[r2SCAN] Co₄PtNi intermetallic (P6/mmm, #191), at 12 GPa: N(E) within ~0.2 eV of EF = 0.747 states/eV per atom, spin polarization P close to the Fermi level = -66.37 %, highest spin moment of any atom = 2.049 μB
[LDA] Si4C3Ge (P-43m), -1.5% biaxial strain in the (001) plane (remark: doubtful: the k-mesh, or the interpolation on it, may be too coarse): N(E) within ~0.2 eV of EF = 0.137 states/eV per atom
[BLYP] molybdenum nitride (Mo₂N) (P3̄1m, #162): N(E) within ~0.2 eV of EF = 0.669 states/eV per atom
[r2SCAN] Pb₂In₂STe₄ (R3m, #160), on the lattice of Pb2Bi2STe4: N(E) within ~0.2 eV of EF = 0.265 states/eV per atom
[PBEsol] Cu2Si (P4/nmm): N(E) within ~0.2 eV of EF = 0.319 states/eV per atom, direction-averaged Drude plasma frequency = 8.540 eV, basal-plane Drude plasma energy ħω_p = 9.070 eV, Drude plasma frequency for light polarized along c = 7.367 eV, directionally averaged resistivity–mean free path product = 6.919 10⁻¹⁶ Ω m², (ρλ)_ab = 6.219 10⁻¹⁶ Ω m²
[HSE06] Mg₃YCu₄ intermetallic (P4/mmm, #123): N(E) within ~0.2 eV of EF = 0.389 states/eV per atom
[r2SCAN] CoNi5 (P-6m2): N(E) within ~0.2 eV of EF = 1.256 states/eV per atom, spin polarization P close to the Fermi level = -77.94 %, highest spin moment of any atom = 1.962 μB
[PBEsol] TaMnRh₂ intermetallic (P4/mmm, #123): N(E) within ~0.2 eV of EF = 0.806 states/eV per atom, Fermi-surface average of vF = 4.360 10⁵ m/s, spin polarization P close to the Fermi level = -25.69 %, G_Hill = 120.8 GPa, Young's modulus (Voigt–Reuss–Hill average) = 310.1 GPa, second-order elastic constant C11 = 318.2 GPa
[WC] Zr5Mo (C2/m), +2.4% biaxial strain in the (001) plane, other dimensions held: N(E) within ~0.2 eV of EF = 1.411 states/eV per atom
[optB88-vdW] hafnium zirconium nitride (Hf₂ZrN) (Cmmm, #65), +2.4% uniaxial strain along [010], other dimensions held: N(E) within ~0.2 eV of EF = 0.490 states/eV per atom, Fermi-surface average of vF = 3.629 10⁵ m/s
[AM05] Ti₃RuCN₃ (Pmm2, #25): N(E) within ~0.2 eV of EF = 0.329 states/eV per atom
[HISS] Hg₂Pd₃ intermetallic (C2/m, #12): N(E) within ~0.2 eV of EF = 0.293 states/eV per atom